DFT results

Mg2ZnGa (space group Amm2) | r2SCAN | unscreened plasma energy of the conduction electrons 7.25 eV | minimum principal-axis bare plasma energy ħω_p,min 5.16 eV | first (lowest) plasmon energy 12.45 eV | quasi-static Q_LSPR (−ε_1/ε_2) at 633 nm 0.54 | α_s (opaque sample) 26 % | light transmittance τ_v of a 10 nm layer 10 %
L12 YAl3 (space group Pm-3m) | r2SCAN | unscreened plasma energy of the conduction electrons 5.95 eV | first (lowest) plasmon energy 14.94 eV | α_s (opaque sample) 40 % | light transmittance τ_v of a 10 nm layer 11 % | mean interband ε″ (800–2500 nm) 11
Zr3Rh2PtAl3 (space group P-62m) | r2SCAN | unscreened plasma energy of the conduction electrons 3.58 eV | minimum principal-axis bare plasma energy ħω_p,min 2.13 eV | first (lowest) plasmon energy 16.69 eV | α_s (opaque sample) 43 % | light transmittance τ_v of a 10 nm layer 17 % | width of the energy range where the principal components of Re ε differ in sign 0.00 eV
La4Rh3Ga16 (space group P4/mmm) | r2SCAN | unscreened plasma energy of the conduction electrons 2.72 eV | minimum principal-axis bare plasma energy ħω_p,min 1.89 eV | first (lowest) plasmon energy 13.86 eV | quasi-static Q_LSPR (−ε_1/ε_2) at 633 nm 0.01 | α_s (opaque sample) 40 % | light transmittance τ_v of a 10 nm layer 17 %
MgCo4P2 (space group P42/mnm) | r2SCAN | unscreened plasma energy of the conduction electrons 2.63 eV | minimum principal-axis bare plasma energy ħω_p,min 2.25 eV | first (lowest) plasmon energy 20.35 eV | quasi-static Q_LSPR (−ε_1/ε_2) at 633 nm 0.27 | α_s (opaque sample) 40 % | light transmittance τ_v of a 10 nm layer 23 %
Ca2Zn5Ge3 (space group P-4m2) | r2SCAN | unscreened plasma energy of the conduction electrons 4.41 eV | minimum principal-axis bare plasma energy ħω_p,min 2.56 eV | first (lowest) plasmon energy 13.49 eV | quasi-static Q_LSPR (−ε_1/ε_2) at 633 nm 0.16 | α_s (opaque sample) 37 % | light transmittance τ_v of a 10 nm layer 18 %
Sc6MnGa2 (space group P-62m) | r2SCAN | unscreened plasma energy of the conduction electrons 2.69 eV | minimum principal-axis bare plasma energy ħω_p,min 1.18 eV | first (lowest) plasmon energy 13.85 eV | quasi-static Q_LSPR (−ε_1/ε_2) at 633 nm 0.01 | α_s (opaque sample) 48 % | light transmittance τ_v of a 10 nm layer 36 %
Ag2Au2Ga (space group Cmcm) | r2SCAN | unscreened plasma energy of the conduction electrons 6.96 eV | minimum principal-axis bare plasma energy ħω_p,min 6.49 eV | quasi-static Q_LSPR (−ε_1/ε_2) at 633 nm 1.6 | α_s (opaque sample) 21 % | light transmittance τ_v of a 10 nm layer 33 % | width of the energy range where the principal components of Re ε differ in sign 0.00 eV
Ag3Ga (space group P-6m2) | r2SCAN | unscreened plasma energy of the conduction electrons 7.43 eV | minimum principal-axis bare plasma energy ħω_p,min 7.27 eV | first (lowest) plasmon energy 8.70 eV | quasi-static Q_LSPR (−ε_1/ε_2) at 633 nm 2.7 | α_s (opaque sample) 17 % | light transmittance τ_v of a 10 nm layer 34 %
Ca2Ag3GaSn4 (space group P-4m2) | r2SCAN | unscreened plasma energy of the conduction electrons 4.67 eV | minimum principal-axis bare plasma energy ħω_p,min 1.53 eV | first (lowest) plasmon energy 12.21 eV | α_s (opaque sample) 40 % | light transmittance τ_v of a 10 nm layer 21 % | width of the energy range where the principal components of Re ε differ in sign 0.44 eV
Ba3Mg (space group P4/mmm) | r2SCAN | unscreened plasma energy of the conduction electrons 2.59 eV | minimum principal-axis bare plasma energy ħω_p,min 2.11 eV | first (lowest) plasmon energy 7.04 eV | quasi-static Q_LSPR (−ε_1/ε_2) at 633 nm 0.59 | α_s (opaque sample) 46 % | light transmittance τ_v of a 10 nm layer 50 %
Ta2Pd9Ag (space group P4/mmm) | r2SCAN | unscreened plasma energy of the conduction electrons 3.12 eV | minimum principal-axis bare plasma energy ħω_p,min 2.20 eV | first (lowest) plasmon energy 8.96 eV | α_s (opaque sample) 40 % | light transmittance τ_v of a 10 nm layer 11 % | width of the energy range where the principal components of Re ε differ in sign 0.00 eV